- V8Mo4Cr (space group #12): SevenNet-l3i5 (machine-learned potential) shear modulus (Hill average) 46.01 GPa, Young's modulus (Hill average) 127.5 GPa, Poisson's ratio (Hill average) 0.385, longitudinal speed of sound in a polycrystal 5.647 km/s, transverse speed of sound in a polycrystal 2.439 km/s, elastic Debye temperature 341.0 K
- Rh2NiAl4 (space group #166), (11-20) surface plane, slab thickness = 10.3 Å: PET-OMat-S (machine-learned potential) surface energy 1.58 J/m²